Calculated properties

We ran r²SCAN+rVV10 (on a learned potential's structures, which DFT didn't relax again where its forces were small, with any size correction from that potential's own relaxations) on PbGa2I6 [R3] and found that its V_I hopping barrier E_mig for the easiest percolating pathway is 0.58 eV.